[r2SCAN] CrV (#227), (1 1 1)-oriented surface, 13.3 Å film: work function = 4.06 eV